According to r²SCAN, ordered Hf0.5Ti0.5Se2 in C2/m, No. 12 (remark: doubtful: it includes the strain energy of another functional's geometry) has a formation energy per atom of -1.41 eV per atom.

According to PBEsol, face-centered cubic Au(001) surface (12.2 Å thin film) has an average nearest-neighbour interatomic distance of 2.868 Å, a film thickness measured between the outermost atomic centers of 10.12 Å and a shortest interatomic contact of 2.861 Å.

At the PBEsol level, the (100) surface of rutile VO2 in P42/mnm (9.2 Å film) shows a work function of 5.70 eV. In experiments on VO2 (P21/c), the work function is 4.81 eV.

At the PBE level, neutral V_Y (site 2 of 3) in B-type Y2O3 (30-atom supercell, O-rich conditions) shows an E_form of 3.81 eV.

At the PBE level, I_S (site 3 of 5) in ZrHf3S5Se3 in Pm, No. 6 (1 out of 10) (remark: doubtful) shows a total magnetic moment per cell of 0.000 Bohr magnetons and a maximum site-projected spin moment of 0.000 Bohr magnetons.

At the PBEsol level, a (010)-cut slab of NiCoSi2 (slab thickness of about 12 Å, indexed in the ordered cell, Co atoms nearest the surface replaced with Ru) shows a density of states N(E) averaged over approximately EF ± 0.2 eV of 0.376 states/eV per atom.

At the PET-OMAD-S (machine-learned potential) level, Bi_Ge (next to 3 Ge and 1 Si) in Ge3Si2C in P3m1, No. 156 (1 out of 12) shows an energy of substitution of 1.70 eV.

At the r²SCAN level, a sheet of Al2Ga4Se3S3 (remark: doubtful) shows an electron affinity of 3.70 eV.

At the EAM (force field) level, W3Ti2 in C2/m, No. 12 shows a lowest zone-centre optic mode frequency (negative when imaginary) of 97.08 cm⁻¹.

At the PBEsol level, ordered FeSe0.5Te0.5(100) surface in Pmmn, No. 59 (5.8 Å thin film) shows a density of states N(E) averaged over approximately EF ± 0.2 eV of 1.000 states/eV per atom, a near-EF spin polarization of -43.97 % and a maximum site-projected spin moment of 1.593 Bohr magnetons.

According to PBEsol, Al2Sn(0001) surface in P6222, No. 180 (13.0 Å thin film) has a work function of 4.03 eV.

At the r²SCAN level, neutral Ga_Al in AlGaIn2P4 in R3m, No. 160 (32 atoms/cell) shows a calculated largest energy gap near the Fermi level of 1.238 eV and a calculated occupied-unoccupied gap of 1.238 eV. When undoped Al0.25Ga0.25In0.5P (alloy, F-43m) is measured, the band gap is 2.25 eV (disordered alloy, at direct-indirect crossover composition).